According to r²SCAN+rVV10, CH4 adsorbed at a fluorinated α-Al2O3(1-102) surface carrying 8.2 singly coordinated and 8.2 bridging F atoms per nm² (non-dissociative adsorption, θ = 0.82 nm⁻²) (remark: the surface is metastable, as it has a lower form) has a net Bader charge on the adsorbate of 0.01 e and a vacuum level shift on adsorption of -0.05 eV.

According to rev-vdW-DF2, NH2NH coadsorbed with EtCp on Rh(211) (EtCp preadsorbed at 1.7 nm⁻²) (in-plane cell area 1.78 nm²) has a net Bader charge on the adsorbate of -0.20 e, a work function change on adsorption of -0.11 eV and a highest harmonic wavenumber of the adsorbate of 3354 cm-1.

At the rev-vdW-DF2 level, HI adsorbed on Mo(110) precovered with 3.6 PF3 per nm² (1.12 nm² cell) shows a net Bader charge on the adsorbate of 0.06 e, a work function change on adsorption of -0.33 eV and a highest harmonic wavenumber of the adsorbate of 1809 cm-1.

At the rev-vdW-DF2 level, CHCHCCHCCH adsorbed on the Ir(100) surface shows a net Bader charge on the adsorbate of -0.80 e, a work function change on adsorption (one adsorbate per 1.19 nm²) of -0.79 eV and a highest harmonic wavenumber of the adsorbate of 3004 cm-1.

At the rev-vdW-DF2 level, H2 adsorbed on Si-terminated IrSi(011) (axes b < a < c) precovered with 8.9 Cl per nm² (in-plane cell area 1.57 nm²) shows a net Bader charge on the adsorbate of 0.06 e, a work function change on adsorption of -0.04 eV and a highest harmonic wavenumber of the adsorbate of 2786 cm-1.

At the rev-vdW-DF2 level, atomic H adsorbed on Ni/Si-terminated NiSi(111) precovered with 8.6 CO per nm² (1.16 nm² cell) (remark: the surface itself rearranges) shows a net Bader charge on the adsorbate of -0.63 e, a work function change on adsorption of 0.06 eV and a highest harmonic wavenumber of the adsorbate of 2043 cm-1.

At the r²SCAN+rVV10 level, Zr(NMe2)4 adsorbed on hydroxylated monoclinic HfO2(001), with 7.6 bridging OH per nm² (non-dissociative adsorption, θ = 0.95 nm⁻²) (remark: at best metastable, as a reacted form is lower in r2SCAN+rVV10) shows a net Bader charge on the adsorbate of 0.12 e and a vacuum level shift on adsorption of -0.67 eV.

According to rev-vdW-DF2, Zr(CH3O)(MeCp) adsorbed on Si-terminated ZrSi2(021) (axes c < a < b) has a net Bader charge on the adsorbate of 0.50 e, a work function change on adsorption (one adsorbate per 0.92 nm²) of -1.12 eV and a highest harmonic wavenumber of the adsorbate of 3138 cm-1.

At the rev-vdW-DF2 level, MoCl5/Si-terminated Mo3Si(110) with an H precoverage of 14.8 nm⁻² (in-plane cell area 1.35 nm²) (remark: the layer rearranges into a higher form than its reference, and a lower one may exist) shows a net Bader charge on the adsorbate of -1.52 e, a work function change on adsorption of 0.40 eV and a highest harmonic wavenumber of the adsorbate of 341 cm-1.

According to rev-vdW-DF2, Si3H8 adsorbed on Si-terminated PtSi(011) (axes b < a < c) precovered with 3.8 CH3 per nm² (in-plane cell area 1.58 nm²) has a net Bader charge on the adsorbate of -0.04 e, a work function change on adsorption of 0.08 eV and a highest harmonic wavenumber of the adsorbate of 2157 cm-1.

According to rev-vdW-DF2, Al(CH3)2Cl2 adsorbed on Al/Cu-terminated η2-CuAl(001) (axes b < c < a) (remark: some starts fell apart, so it may be short-lived) has a net Bader charge on the adsorbate of -0.95 e, a work function change on adsorption (one adsorbate per 1.23 nm²) of 0.19 eV and a highest harmonic wavenumber of the adsorbate of 3009 cm-1.

According to r²SCAN+rVV10, Ru(EtCp)2 adsorbed on bare wurtzite ZnO(10-10) (non-dissociative adsorption, θ = 0.54 nm⁻²) has a net Bader charge on the adsorbate of 0.20 e and a vacuum level shift on adsorption of -0.93 eV.